Calculated properties

Task: estimate the r2SCAN molecular dynamics result for a PKA on the Sb sublattice of Sb2Te3 (tetradymite structure, bonded to 6 Te, 140-atom cell at 0 K, at r2SCAN+rVV10's lattice, kicked along [-0.38 -0.62 1 0.15], 31° from pointing at a bonded neighbour, on a line that passes 1.5 Å from the Te atom 2.6 Å ahead) (remark: not checked against measurements).
Answer: energy stored in the relaxed damage (after a recoil of 7.57 eV) 1.10 eV and energy stored in the relaxed damage (after a recoil of 8.29 eV) 1.11 eV

Task: estimate the DFT (r2SCAN) result for a PKA on the O sublattice of InGaZnO4 (layered, Ga/Zn-ordered structure, axes b < a < c, bonded to 3 In and 1 Zn, 182-atom cell at 0 K, kicked about 3° off [001], 60° from pointing at a bonded neighbour, on a line that passes 1.7 Å from the Zn atom 4.1 Å ahead, one trajectory after a recoil of 14.3 eV) (remark: not checked against measurements).
Answer: energy stored in the relaxed damage 5.98 eV